Calculated properties

The reaction SiH4(g) → SiH3* + H* (dissociative adsorption; SiH3 goes to the Ga adatom and H to the Ga rest atom) at an adatom and the nearest rest atom (bare Ga and bare Ga) on clean (2×2)-reconstructed GaN(0001) with gallium adatoms (cell cross-section 1.05 nm² parallel to the surface) was studied in rev-vdW-DF2//r2SCAN+rVV10 (remark: r2SCAN+rVV10 missed its lab check on barriers; other bonds change too; the product isn't quite the equation's), where its reverse barrier equals 1.06 eV.
V_O near the a-HfO2/a-InGaZnO4 interface (6.3 Å into the amorphous InGaZnO4 from interface 1, total charge +2, reaction: H in the O vacancy + H on a nearby anion → the vacancy + H2) was studied in HSE06 hybrid DFT (remark: one path at one site in one model; the end was held apart, and is no minimum; the H2 is bound to the site; a doubtful saddle; no saddle lies above both ends; not checked against measurements), where its reverse barrier equals 0.00 eV.
a regular Hf-O bond near the interface of amorphous HfO2 on monolayer WSe2 (2.4 Å into the amorphous HfO2 from interface 1, total charge 0, reaction: Hf-O + H2O → Hf-OH + H-O) was studied in HSE06+D3(BJ) (remark: one path at one site in one model; the end is hardly a minimum; the products have a lower arrangement; not checked against measurements), where its reverse barrier equals 0.02 eV and its reaction energy (final less initial state) equals 1.01 eV.
V_O near the a-Al2O3/a-In3GaZn2O8 interface (2.6 Å into the amorphous In3GaZn2O8 from interface 1, total charge 0, reaction: the O vacancy + H2 → 2 H on its cations) was studied in r2SCAN+rVV10 (remark: one path at one site in one model; not checked against measurements), where its reverse barrier equals 0.89 eV.
The reaction O-Hf(C5H5)(NMe2)2* + iPrOH → O-Hf(C5H5)(NMe2)(OiPr)* + HNMe2 (co-reactant's ligand exchange; following O-H* + HfCp(NMe2)3 → O-Hf(C5H5)(NMe2)2* + HNMe2; the grafted Hf is bonded to one O of the surface) on hydroxylated (101) surface of α-cristobalite SiO2, 4.9 OH nm⁻², all single silanols (cell cross-section 1.63 nm² parallel to the surface) was studied in RPBE//r2SCAN+rVV10 (remark: r2SCAN+rVV10 missed its lab check on barriers; a higher saddle may lie on the way; a lower path may exist; other bonds change too), where its reverse barrier (from the adsorbed products) equals 1.01 eV.
Within rev-vdW-DF2//r2SCAN+rVV10, the reaction SiH3* → SiH2* + H* (decomposition of an adsorbed fragment; the group's H moves to a surface Si atom that is three or more bonds from its site, and its Si atom bonds to a surface Si atom that is bonded to its site) at the two atoms of one dimer (Si-SiH3 and Si-H) on otherwise clean Si(001)-(2×1) with one C substituent in the nearest equivalent top site unbonded to the site (cell cross-section 2.36 nm² parallel to the surface) (remark: r2SCAN+rVV10 missed its lab check on barriers; a bare dimer is flat rather than buckled in some state; a lower path may exist; a spin crossing wasn't calculated; a structure isn't fully relaxed; its electronic state is in doubt; the product isn't quite the equation's) is found to have a reverse barrier (from an intermediate) of 0.30 eV.
Within HSE06 hybrid DFT, O vacancy near the amorphous SiO2/amorphous InGaZnO4 interface (model 2) (0.5 Å into the amorphous SiO2 from interface 2, total charge +2, reaction: H in the O vacancy + H on a nearby anion → the vacancy + H2) (remark: one path at one site in one model; not checked against measurements) is found to have a reverse barrier of 0.58 eV.
Within r2SCAN+rVV10, the etch step *Hf + *OH + HI(g) → *Hf-I + H2O(g) (HI turning OH into H2O) on aminated monoclinic HfO2(001), with 3.8 bridging NH2 and 3.8 bridging OH per nm² (1.06 nm² cell) (remark: not checked against measurements; other bonds change too; the surface is metastable, as it has a lower form) is found to have a reverse barrier (from the adsorbed products) of 1.29 eV and an overall barrier (largest rise from any state to a later one, desorption included) of 2.40 eV.